HSE06 gives Rb3K3OTe2 (Fmm2) (remark: doubtful: it includes the strain energy of another functional's geometry) a mixing enthalpy with respect to Fm-3m Rb₆OTe₂ and Fm-3m K₆OTe₂ of 3.752 meV atom⁻¹.